[r2SCAN meta-GGA] Ag diffusion along the coincidence interface of Ir(111) with Ti-terminated TiN(111), matched at 16:13 surface cells, rotated by 13.9°, TiN strained by 0.8% and 0.8% (remark: this method missed its lab check; an idealized interface): energy penalty for substitutional occupancy by Ag relative to its most stable state there = 0.00 eV